DFT-r2SCAN predicts that Ti3GaC4 (Pm-3m) has a total magnetic moment per atom of 0.00 Bohr magnetons per atom. the study of a defect (r2SCAN, against HSE06's band edges) predicts that a palladium interstitial in SnCdCu2Se2S2 (#5) has a ΔHf of the defect at EF = E_VBM + Eg/2 in its most favorable growth limit of 1.60 eV and a midgap interstitial formation energy E_form relative to the elemental phase of 0.94 eV. r2SCAN+rVV10 predicts that Ho4In3 (I4/mmm) has a volume of 26.3 Å³/atom. r2SCAN+rVV10 predicts that SnAl2O5 (#63) has a volume of 10.9 Å³/atom.